First-principles data

crystal; space group; method; result
potassium magnesium hydride (K2Mg3H8); C2/m, monoclinic; r²SCAN; magnetic moment per atom 0.00 μB per atom
half-Heusler ScPtSb; F-43m, cubic; the relaxation of a second structure type (r2SCAN); "change in DFT band gap on transformation to the PbFCl-type structure -0.75 eV; volume change on transformation to the PbFCl-type structure -5.7 %"